First-principles data

Calculations on Cu₂MgGeTe₄ [I4̄2m] with HSE06 yield a computed smallest direct band-gap energy Eg,dir of 0.94 eV and a computed band gap with SOC of 0.66 eV. With r2SCAN, we obtain for the (110) surface plane of ordered Mg₀.₇₅Hg₀.₂₅Te [I4̄2m] a γ_surf of 0.32 J/m^2. Calculations on TlHoTe₂ [R3̄m] with HSE06 (remark: 4f levels left out) yield a computed smallest direct band-gap energy Eg,dir of 2.08 eV and a computed band gap with SOC of 0.97 eV. With Ziman's formula (on r²SCAN's electron-phonon coupling, with PBEsol's spin-orbit correction), we obtain for Ag₂CuSbTe₄ [I4̄2m] a phonon-limited TCR at 300 K (r2SCAN, including any SOC correction) of 0.341 % per K. Calculations on MoOF3 [Cmcm] with r2SCAN yield a density of 4.39 g/cc, an energy above the convex hull of competing phases of -22 meV/atom and an energy of cohesion of 4.81 eV atom⁻¹. With vdW-DF-cx, we obtain for ordered MoSe₀.₅S₁.₅ [P3m1] a density of 5.59 g/cc and an energy above the convex hull of competing phases of 6 meV/atom. Calculations on Cu₂HgSnTeSe₃ [Cm] with r²SCAN+rVV10 yield a volume of 25.6 Å3/atom. With r2SCAN, we obtain for the (010) surface plane of CaRh₂Si [Pnma] a WF of 3.51 eV.